Simulation summary

- Mg3Cu2Ga4 [C2/m]: r²SCAN states at the Fermi level 0.28 per eV per atom
- Sr₆Si₂ON [Fm3̄m, cubic]: r2SCAN+rVV10 net magnetic moment 0.0 μB per atom
- Ni₂PtIn [I4̄m2, tetragonal]: r²SCAN mean Bader charge (Ni) 0.07 e, mean Bader charge (Pt) -0.91 e, mean Bader charge (In) 0.77 e
- ScAsO₄·H₂O [P1̄, triclinic]: HSE calculated band gap 6.5 eV
- K₂FeS₂F [P3̄m1, trigonal]: r2SCAN shifted to the HSE06 gap refractive index at 589 nm (across c) 4.52, refractive index at 589 nm (along c) 2.29
- Sr₃Th₂ZrAs₆ [C2/m, monoclinic]: r2SCAN+rVV10 formation energy -1.5 eV per atom
- Cu₅Au₇Sn [Imm2, orthorhombic]: r²SCAN reflectance (450 nm) 62 %, reflectance (550 nm) 65 %, reflectance (633 nm) 71 %, reflectance (650 nm) 72 %
- CuZrF₆·4H₂O [P2₁/c, monoclinic]: r2SCAN+rVV10 shear modulus 15.7 GPa, Young's modulus 38.2 GPa, Poisson ratio 0.21, density 2.90 g/cm³, hydrostatic bulk modulus 19.0 GPa, universal anisotropy index 2.1
- C₁₂H₁₆CdN₂O₈ [C2/m, monoclinic]: r2SCAN+rVV10 nearest neighbours (H–O) 0.98 Å, nearest neighbours (H–C) 1.08 Å, nearest neighbours (C–O) 1.26 Å, nearest neighbours (N–C) 1.33 Å, nearest neighbours (C–C) 1.39 Å, nearest neighbours (N–Cd) 2.31 Å
- GeSeCl₂ [Pnna, orthorhombic]: HSE calculated band gap 3.5 eV
- TmCoSi [Pnma]: r²SCAN volume 16 Å³ per atom
- Zr6RuIr [I4/mmm]: r²SCAN (remark: metallic, and in good metals electrons carry most of the heat) bulk over shear modulus 2.37, longitudinal sound speed 4.75 km/s, transverse sound speed 2.47 km/s, mean sound speed 2.76 km/s, Debye temperature 302 K, minimum lattice thermal conductivity 0.73 W/(m K)